Computed values

HISS run on wurtzite gallium(III) nitride (P63mc, No. 186), substitutional Tc impurity at the Ga site, net magnetization 2 μB (q = +2), 1 μB (q = +1) finished: ΔQ (+2/+1) = 1.37 amu^½ Å, largest atom displacement on changing charge state, +2/+1 = 0.08 angstrom
RPBE//r2SCAN+rVV10 run on α-cristobalite SiO2(101) with 4.9 single silanols per nm², reaction O-HfCl3* + MeNH2 → O-HfCl2(NHMe)* + HCl (co-reactant's ligand exchange; following O-H* + HfCl4 → O-HfCl3* + HCl; the grafted Hf is bonded to one O and one OH of the surface), 1.63 nm² cell (remark: not checked against measurements) finished: adsorption energy prior to reaction, negative for binding = -0.69 eV, energy of reaction between isolated reactants and isolated products = 0.82 eV, reaction energy at the most stable site found, from separated reactants to separated products = 0.90 eV, reaction energy from separated reactants to adsorbed products, before desorption = 0.87 eV, product desorption energy = -0.04 eV
ωB97M-V/SMD//B3LYP-D4 with 12 explicit outer waters run on aqueous [PdCl(OH)(H2O)2], square planar, singlet finished: total IAO charge of the explicit outer hydration shell = 0.05 e
r2SCAN+rVV10 run on wurtzite GaN containing 33.3 at.% indium relative to total cations, (0001) film, biaxial strain ε = +3%, one quasi-random cation arrangement in a Ga32In16N48 cell (remark: not checked against measurements) finished: electromechanical coupling coefficient k_t² = 6.4 %
r2SCAN+rVV10 run on β-Si3N4(10-10) after exchange of 4.5 N/nm² for Cl at a Cl:N ratio of 3:1, starting from the bare surface, reaction N(surface) + 3/2 Cl2(g) → 3 Cl(surface) + 1/2 N2(g), 1.32 nm² surface cell (remark: not checked against measurements; a rebuilt layer, which a real surface needn't reach) finished: mean reaction energy between zero coverage and this coverage = -5.98 eV
RPBE on rescaled r2SCAN geometries run on tungsten (Im-3m, no. 229), free-standing (110) slab, 2.24 nm thick,, 10-layer slab at 300 K, current in the [001] direction (remark: not checked against measurements) finished: Sharvin conductance per width GSh/W at a Fermi-level offset of -0.2 eV = 27.9 G₀/nm, Sharvin conductance per width GSh/W at a Fermi-level offset of -0.1 eV = 28.1 G₀/nm, Sharvin conductance per width GSh/W at a Fermi-level offset of +0.1 eV = 32.1 G₀/nm, Sharvin conductance per width GSh/W at a Fermi-level offset of +0.2 eV = 34.7 G₀/nm
RPBE ΔSCF on r2SCAN+rVV10 geometries run on Ru(0001)-(2×2) with 0.25 ML of O in hcp sites, O atom (in O2; bonded to O, and to 2 Ru of the surface) of reacted O3 (split into O (on Ru) and O2 (on Ru)), at a coverage of 0.99/nm² (remark: not checked against measurements; other products may be lower) finished: core-level O 1s binding-energy shift (relative to O bonded to 2 O in gaseous O3, after adding the adsorbate-free surface's work function) = -10.72 eV
LAK ΔSCF on r2SCAN geometries run on InGaZnO4 in the amorphous phase, In atom (with a share of the trapped electrons; neighbours O at 2.21, 2.25, 2.26 and 2.28 Å; nearest metal In at 2.83 Å; 1.59 Å from the defect) at an O vacancy holding one H (charge -1; as H on metal; the missing O was bonded to 3 In and 1 Ga; nearest metals In at 1.6 Å, In at 1.8 Å, In at 2.2 Å, Zn at 3.5 Å and Ga at 3.6 Å) (remark: not checked against measurements; a learned potential made the glass; metals trap two of the electrons, and in HSE06 such forms are almost never as stable as charge +1; without the cell's charged background, about 0.2 eV higher per unit of positive charge) finished: In 3d core-level binding energy shift relative to the In average in the defect-free film = -0.03 eV
HISS run on O vacancy occupied by a single H atom in amorphous In-Ga-Zn-O (In:Ga:Zn = 5:1:3), site-averaged value (remark: a learned potential made the glass; not checked against measurements; leaves out sites that trap nothing, so probably too deep for the whole film; some of its traps are shallow in r2SCAN, and may ionise in a larger cell) finished: transition level (+/-) below Ec = -0.68 eV, Ec − E(+1/-1), both charge states taken after any downhill hop = -0.90 eV
r2SCAN run on an extra Cu atom in amorphous SiOₓ with x = 1.75, charge 0, mean over cells' lowest sites (remark: this method missed its lab check; the glass is a bond-switching model) finished: dNN of Cu = 2.12 angstrom
r2SCAN+rVV10 run on otherwise H-terminated Si(001)-2×1, band of the Si-Cl stretch of Cl bonded to Si (mixed with the motion of the slab's own bonds; 2 modes per cell) at the reacting site after the step SiH2Cl2(g) → SiH2Cl* + Cl* (at the two atoms of one dimer (bare Si and bare Si)), cell area 2.4 nm² (remark: the product may have lower forms) finished: harmonic wave number of the lowest-energy mode in the band = 526 1/cm, harmonic wavenumber of the highest mode in the band = 542 1/cm
LC-ωPBE-D3(BJ)/SMD//B3LYP-D4 run on aqueous-phase Ti–N bond scission by F⁻ in the model cluster TiF3-NH2 for the oxidised surface of titanium nitride, microsolvated by 3 extra waters, 1 mol/L etchant, metal binds the entering ligand first (remark: this method missed its lab check; includes the metal's uptake of water; the metal may hold too few waters) finished: ΔG of the reactant complex vs. separated reactants (25 °C) = -81.5 kJ/mol, relative Gibbs energy of TS1 (Ti-F formation, 25 °C, separated reactants taken as zero) = -55.1 kJ/mol, Gibbs free energy of the intermediate (bond intact, new non-water ligand on the metal) relative to the separated reactants at 25 °C = -117.4 kJ/mol, ΔG of TS2 vs. separated reactants (Ti–N cleavage, 25 °C) = -78.4 kJ/mol, free energy of the product complex with respect to the isolated reactants at 25 °C = -118.0 kJ/mol
r2SCAN + Boltzmann transport with a constant mean free path run on Nb5GaSn2 (I4/mcm, no. 140), r²SCAN geometry (remark: not checked against measurements) finished: orbital MR (B ⊥ I, Bλ = 100 T nm, three-axis average) = 4.6 %, orbital MR (B ⊥ I, Bλ = 1000 T nm, three-axis average) = 78 %, three-axis-averaged longitudinal orbital magnetoresistance at Bλ = 100 T·nm = 2.2 %, three-axis-averaged longitudinal orbital magnetoresistance at Bλ = 1000 T·nm = 23 %
RPBE run on Ta grown pseudomorphically on Os(0001) (remark: the same calculation in r2SCAN+rVV10 missed its lab check on wetting) finished: ΔE per atom for adding monolayer 1 from unstrained bulk metal (< 0 for wetting) = 0.06 eV, ΔE per atom for adding monolayer 2 from unstrained bulk metal = 0.24 eV, ΔE per atom for adding monolayer 3 from unstrained bulk metal = 0.36 eV, surface energy change Δγ at 1 ML, with the film metal referenced to its bulk = 0.15 J/m^2, −E_ads per atom for the first monolayer, relative to free atoms (positive = bound) = 7.41 eV, ΔE_bury per atom (first ML beneath one substrate layer) = 0.00 eV
r2SCAN + Boltzmann transport with a constant mean free path run on orthorhombic cobalt diantimonide, crystal structure from r2SCAN, cell edges c, a, b in order of increasing length (remark: not checked against measurements) finished: orbital MR (B ⊥ I, Bλ = 100 T nm, three-axis average) = 0.67 %, orbital MR (B ⊥ I, Bλ = 1000 T nm, three-axis average) = 24 %, three-axis-averaged longitudinal orbital magnetoresistance at Bλ = 100 T·nm = 0.20 %, three-axis-averaged longitudinal orbital magnetoresistance at Bλ = 1000 T·nm = 11 %
r2SCAN+rVV10 run on a free-standing (100) film of 8 cation layers cut from antipolar orthorhombic (Pbca) Hf0.5Zr0.5O2, indexed on a 10.0 × 5.2 × 5.1 Å cell, Hf and Zr in alternate planes, bare (remark: not checked against measurements) finished: surface formation energy (mean of both faces) = 2.23 J/m^2, relative energy with the bulk monoclinic (P21/c) phase set to zero = 483.7 meV per cation, relative energy of the parent bulk polymorph, referenced to bulk monoclinic P21/c = 21.6 meV per cation, unsigned vacuum potential jump ΔV_vac between opposite faces = 0.00 eV
r2SCAN ΔSCF on r2SCAN+rVV10 geometries run on bare anatase TiO2(101), Cl atom (in Cl2Hf; bonded to Hf) of the adsorbed product of the step HfCl3* → HfCl2* + Cl* (earlier: HfCl4 dissociates at its bond to Cl), coverage 0.86 per nm² (remark: its lab check passed, but had no case like this; the product may have lower forms) finished: Cl 2p3/2 BE (vs. E_vac of the adsorbate-free surface, one-point calibration to experiment) = 203.92 eV
RPBE-D3//r2SCAN+rVV10 run on SiMeCl3 adsorbed on bare Ge(100), with buckled dimers (p(2×2)), coverage 0.78 per nm², intact (remark: the same calculation in r2SCAN+rVV10 missed its lab check; at best metastable, as a reacted form is lower in r2SCAN+rVV10) finished: ΔE_ads (negative means binding) = -0.41 eV
transition-state theory on r2SCAN-D4//PBE0-D3(BJ) run on gas-phase reaction InMe2(vinyl) → InHMe2 + C2H2 (remark: not checked against measurements) finished: lg(k∞/s⁻¹) at T = 200 °C = -9.6, lg(k∞/s⁻¹) at T = 300 °C = -5.6, lg(k∞/s⁻¹) at T = 400 °C = -2.7
r2SCAN run on a stack of pseudomorphic Si on Si0.75Ge0.25(001), interface 2 (remark: not checked against measurements) finished: conduction band offset (CBM of Si less that of Si0.75Ge0.25) = -0.19 eV
PBE0-D3(BJ)//ωB97X-D3(BJ) run on CH2(SiH3)2 → SiH3CH2SiH2 + H (gas phase), parent molecule: 1,3-disilapropane (remark: not checked against measurements) finished: bond dissociation energy (BDE) at 0 K = 3.69 eV
r2SCAN ΔSCF run on α-alumina, carbon interstitial defect (C_{i}), charge +4, atom: Al with 5 O at 1.70 to 2.01 Å and 1 C at 2.18 Å, 2.2 Å from the defect (remark: such values missed their lab check, which had only other elements; metastable, as the same atoms form a lower defect) finished: Al 2p core-electron binding energy shift (ΔCEBE) relative to the pristine lattice = 2.27 eV, initial-state component of the aluminum 2p XPS chemical shift, referenced to the defect-free host = 2.25 eV, screening contribution to the Al 2p binding-energy shift with respect to the pristine crystal = 0.02 eV
RPBE on r2SCAN+rVV10 geometries run on one Li atom on free-standing monolayer 1T-HfS2 with two S vacancies, one in each face and as close as they can be (remark: the same calculation in r2SCAN+rVV10 missed its lab check) finished: energy of the transition state for crossing the sheet, with the free atom as zero = -0.44 eV, ΔETS for passing through the sheet (ref. adatom on pristine sheet) = 2.16 eV
r2SCAN-D4//ωB97X-D3(BJ) run on the gas-phase dissociation FeCp(CO)2 → Fe(CO)2 + Cp (remark: not checked against measurements) finished: bond dissociation energy (BDE) at 0 K = 4.46 eV